DFT results

We ran PBE0-D3(BJ)//ωB97X-D3(BJ) on the gas-phase dissociative electron attachment e⁻ + MoF2Cl → MoFCl + F⁻ (remark: not checked against measurements) and found that its thermochemical reaction threshold ΔE(0 K) is 2.01 eV.

We ran B2GP-PLYP-D3(BJ)//ωB97X-D3(BJ) on the gas-phase ion-pair formation e⁻ + SnCl3(OSiMe3) → SnCl2(OSiMe3)⁺ (rearranged) + Cl⁻ + e⁻ (remark: not checked against measurements) and found that its thermochemical reaction threshold ΔE(0 K) is 6.76 eV.

We ran CCSD(T)//ωB97X-D3(BJ) on the gas-phase dissociative electron attachment e⁻ + SiMeI2 → SiI2⁻ + CH3 (remark: not checked against measurements) and found that its thermochemical reaction threshold ΔE(0 K) is 0.30 eV.

We ran ωB97M-V//ωB97X-D3(BJ) on the gas-phase dissociative electron attachment e⁻ + MoCp2(OH)2 → MoCp2(OH) + OH⁻ (remark: not checked against measurements) and found that its thermochemical reaction threshold ΔE(0 K) is 1.16 eV.

When the gas-phase dissociative electron attachment e⁻ + AlMe(NH2) → Al(NH2) + CH3⁻ is calculated with PBE0-D3(BJ)//ωB97X-D3(BJ) (remark: not checked against measurements), the thermochemical reaction threshold ΔE(0 K) is 1.83 eV.

We ran ωB97M-V//ωB97X-D3(BJ) on the gas-phase dissociative ionization e⁻ + Ru(MeCp)(dmpd) → Ru(dmpd) + MeCp⁺ + 2 e⁻ (dmpd: 2,4-dimethylpentadienyl) (remark: not checked against measurements; a ground state's spin is unsure) and found that its thermochemical reaction threshold ΔE(0 K) is 13.34 eV.

We ran PBE0-D3(BJ)//ωB97X-D3(BJ) on ion-pair production in the gas phase (e + NbO₂F → NbOF⁺ + O⁻ + e) (remark: not checked against measurements) and found that its thermochemical reaction threshold ΔE(0 K) is 13.26 eV.

When the electron-attachment-induced cleavage of vapor-phase H₂NO into neutral NH₂ and the atomic oxygen anion is calculated with CCSD(T)//ωB97X-D3(BJ) (remark: not checked against measurements), the thermochemical reaction threshold ΔE(0 K) is 2.30 eV.

When electron-impact cracking of AlHFCl gas to AlHF⁺ + Cl + 2e⁻ is calculated with B2GP-PLYP-D3(BJ)//ωB97X-D3(BJ) (remark: not checked against measurements), the thermochemical reaction threshold ΔE(0 K) is 12.75 eV.

We ran PBE0-D3(BJ)//ωB97X-D3(BJ) on electron-impact cracking of SiHFBrI gas to SiHFBr⁺ + I + 2e⁻ (remark: not checked against measurements) and found that its thermochemical reaction threshold ΔE(0 K) is 11.20 eV.

We ran B2GP-PLYP-D3(BJ)//ωB97X-D3(BJ) on the gas-phase dissociative ionization e⁻ + TiCl3(OMe) → TiCl3⁺ + OCH3 + 2 e⁻ (remark: not checked against measurements) and found that its thermochemical reaction threshold ΔE(0 K) is 13.04 eV.

We ran ωB97M-V//ωB97X-D3(BJ) on the gas-phase EI fragmentation pathway WF₃Cl₂ + e⁻ → WF₃Cl + Cl⁺ + 2e⁻ (remark: not checked against measurements; a ground state's spin is unsure) and found that its thermochemical reaction threshold ΔE(0 K) is 16.29 eV.

When the gas-phase EI fragmentation pathway TaOBr₂ + e⁻ → TaOBr + Br⁺ + 2e⁻ is calculated with B2GP-PLYP-D3(BJ)//ωB97X-D3(BJ) (remark: not checked against measurements; a ground state's spin is unsure), the thermochemical reaction threshold ΔE(0 K) is 16.34 eV.

When the gas-phase ion-pair formation e⁻ + SrCp → Sr⁺ + Cp⁻ + e⁻ is calculated with B2GP-PLYP-D3(BJ)//ωB97X-D3(BJ) (remark: not checked against measurements), the thermochemical reaction threshold ΔE(0 K) is 6.87 eV.

We ran ωB97M-V//ωB97X-D3(BJ) on electron-impact ion-pair formation from gas-phase Nb(O)H₂ giving rearranged NbH₂⁺ and O⁻ (remark: not checked against measurements; unsure, as CCSD(T) disagrees) and found that its thermochemical reaction threshold ΔE(0 K) is 13.20 eV.

When the gas-phase dissociative electron attachment e⁻ + tBu-dad → (CH3)3CNCHCHNC(CH2)(CH3)2 + H⁻ (parent molecule: 1,4-di-tert-butyl-1,4-diazabutadiene) is calculated with PBE0-D3(BJ)//ωB97X-D3(BJ) (remark: not checked against measurements), the thermochemical reaction threshold ΔE(0 K) is 3.60 eV.

We ran ωB97M-V//ωB97X-D3(BJ) on electron-impact cracking of SnOI gas to SnO⁺ + I + 2e⁻ (remark: not checked against measurements) and found that its thermochemical reaction threshold ΔE(0 K) is 10.20 eV.

We ran B2GP-PLYP-D3(BJ)//ωB97X-D3(BJ) on ion-pair production in the gas phase (e + MoCl(CO) → Mo(CO)⁺ + Cl⁻ + e) (remark: not checked against measurements) and found that its thermochemical reaction threshold ΔE(0 K) is 7.59 eV.

We ran PBE0-D3(BJ)//ωB97X-D3(BJ) on ion-pair production in the gas phase (e + AlFI₂ → AlI₂⁺ + F⁻ + e) (remark: not checked against measurements) and found that its thermochemical reaction threshold ΔE(0 K) is 10.22 eV.

We ran r2SCAN-D4//ωB97X-D3(BJ) on the gas-phase ion-pair formation e⁻ + BH2(CO) → BH(CO)⁺ + H⁻ + e⁻ (remark: not checked against measurements) and found that its thermochemical reaction threshold ΔE(0 K) is 12.47 eV.

When the gas-phase EI fragmentation pathway BrCN + e⁻ → CBr + N⁺ + 2e⁻ (parent molecule: cyanogen bromide) is calculated with CCSD(T)//ωB97X-D3(BJ), the thermochemical reaction threshold ΔE(0 K) is 22.44 eV.

When dissociative attachment of an electron to an isolated Fe(NO) molecule yielding NO⁻ and atomic Fe is calculated with B2GP-PLYP-D3(BJ)//ωB97X-D3(BJ) (remark: not checked against measurements; a ground state's spin is unsure), the thermochemical reaction threshold ΔE(0 K) is 0.57 eV.

We ran r2SCAN-D4//ωB97X-D3(BJ) on dissociative attachment of an electron to an isolated Zn(CF₃) molecule yielding CF₃⁻ and atomic Zn (remark: not checked against measurements) and found that its thermochemical reaction threshold ΔE(0 K) is -0.75 eV.

We ran B2GP-PLYP-D3(BJ)//ωB97X-D3(BJ) on the gas-phase dissociative ionization e⁻ + MgF2 → MgF⁺ + F + 2 e⁻ (remark: not checked against measurements) and found that its thermochemical reaction threshold ΔE(0 K) is 13.82 eV.